Computed values

Within r²SCAN, Fe1 Ga1 Ge2 (space group C2/m) (remark: the magnetic order is undecided) is found to have a net spin moment of 0.0 μ_B/atom. a (113)-oriented Co3 Ni4 Pt1 surface (space group P4/mmm) was studied in r²SCAN, where its surface energy σ equals 2.2 J/m^2. Cr2 Nb5 O4 (space group I4/mmm) was studied in r²SCAN, where its net spin moment equals 0.1 μ_B/atom. Within r²SCAN, a (211)-oriented Ni8 Pd1 surface (space group I4/mmm) is found to have a WF of 4.5 eV.